Computed values

Bi2MoO6 [I-42m] by G0W0+BSE -> refractive index at 589 nm with excitons 2.594
K2HfHF5 [Amm2], 16 GPa by DFT (r2SCAN) -> median energy of the optical transitions 13.55 eV
Mg2PdO3 [Immm] by DFT (r2SCAN) (remark: doubtful: a missing or small moment may come from starting with too little spin, or none) -> theoretical band gap 0.00 eV
Sc3GeN [Pm-3m] by HSE12 -> density of states within about 0.2 eV of the Fermi level 0.426 states/eV per atom, shear modulus (Hill average) 92.31 GPa, Young's modulus (Hill average) 223.2 GPa, elastic constant C11 267.1 GPa, elastic constant C12 58.24 GPa, elastic constant C44 85.01 GPa
HgCd3Se2Te2 [R3m] by hybrid DFT (HSE06) -> theoretical band gap 0.61 eV
Zr6CN5 [C2/m], +1% [010] uniaxial strain by DFT (PBEsol) -> theoretical band gap 0.00 eV
Nb2Ga [I4/mmm] by RPA@r²SCAN -> formation energy -0.25 eV per atom
NaBiTi2O6 [P4mm] by DFT (PBEsol) -> volume 12.2 Å³ per atom
Hf7Si [I4/mmm] by DFT-LDA -> formation energy -0.04 eV per atom
Fe4PtPd [F-43m] by EAM (force field) -> bulk modulus 216 GPa
C10H4As2S2 [P21/c] by rVV10 -> electron effective mass 2.21 electron masses
ScAgCu4 [F-43m] by DFT (r2SCAN) (remark: without LO-TO splitting) -> highest zone-center phonon 318 cm⁻¹